Relaxed structures from a DFT study of the reaction N2H4* → 2 NH2* on Rh(211) precovered with 9.4 NH per nm²

They can include metastable forms and reference structures, such as a clean host or a free molecule. Learned potentials proposed many of the starting structures, and made any amorphous part.

A slab (H10N10Rh72), relaxed in rev-vdW-DF2 with the first 36 atoms held:
92
Lattice="10.4379 0 0 -2.0876 10.227 0 0 0 25" pbc="T T F"
Rh 9.394 0.852 6
Rh 7.307 2.557 6
Rh 5.219 4.261 6
Rh 3.131 5.966 6
Rh 1.044 7.67 6
Rh -1.044 9.375 6
Rh 3.479 0 6.778
Rh 1.392 1.704 6.778
Rh -0.696 3.409 6.778
Rh 7.654 5.114 6.778
Rh 5.567 6.818 6.778
Rh 3.479 8.523 6.778
Rh 5.915 0.852 7.556
Rh 3.827 2.557 7.556
Rh 1.74 4.261 7.556
Rh -0.348 5.966 7.556
Rh 8.002 7.67 7.556
Rh 5.915 9.375 7.556
Rh 0 0 8.334
Rh 8.35 1.704 8.334
Rh 6.263 3.409 8.334
Rh 4.175 5.114 8.334
Rh 2.088 6.818 8.334
Rh 0 8.523 8.334
Rh 2.436 0.852 9.112
Rh 0.348 2.557 9.112
Rh 8.698 4.261 9.112
Rh 6.611 5.966 9.112
Rh 4.523 7.67 9.112
Rh 2.436 9.375 9.112
Rh 6.959 0 9.89
Rh 4.871 1.704 9.89
Rh 2.783 3.409 9.89
Rh 0.696 5.114 9.89
Rh -1.392 6.818 9.89
Rh 6.959 8.523 9.89
Rh 7.316 2.569 10.644
Rh 3.119 5.971 10.646
Rh -1.036 9.363 10.646
Rh 9.396 0.841 10.665
Rh 5.207 4.261 10.665
Rh 1.042 7.667 10.668
Rh 1.386 1.687 11.406
Rh 9.741 3.397 11.412
Rh 7.643 5.11 11.412
Rh 5.551 6.809 11.406
Rh 3.46 8.52 11.454
Rh 1.393 10.208 11.454
Rh 5.936 0.879 12.177
Rh 3.845 2.548 12.182
Rh 1.729 4.233 12.165
Rh -0.399 5.903 12.209
Rh 7.977 7.654 12.165
Rh 5.903 9.39 12.182
Rh 8.349 1.66 13.013
Rh 6.22 3.399 13.013
Rh 4.093 5.132 13.023
Rh -2.053 10.15 13.023
Rh 2.089 6.813 13.12
Rh -0.005 8.523 13.12
Rh 2.458 0.922 13.747
Rh 4.587 7.706 13.747
Rh 0.344 2.513 13.845
Rh 6.569 5.953 13.845
Rh 8.665 4.221 13.933
Rh 2.547 9.511 13.888
Rh 0.668 5.11 14.483
Rh 9.049 6.79 14.483
N 1.374 8.075 14.454
Rh 7.023 0.073 14.611
Rh 4.93 1.782 14.611
N 2.742 5.443 14.642
N -1.478 8.888 14.642
N 9.039 2.428 14.696
Rh 2.797 3.428 14.68
N 6.834 4.228 14.696
Rh 6.974 8.54 14.68
N 1.631 1.93 15.24
N 5.74 7.097 15.24
H 1.114 7.756 15.4
H 3.127 5.932 15.463
H -1.076 9.364 15.463
N 5.304 0.104 15.591
H 8.814 2.013 15.615
H 6.472 3.925 15.615
N 4.262 2.99 15.983
N 6.253 9.887 15.983
H 1.429 1.631 16.204
H 5.487 6.84 16.204
H 3.011 10.079 16.569
H 3.919 2.532 16.846
H 5.873 9.459 16.846
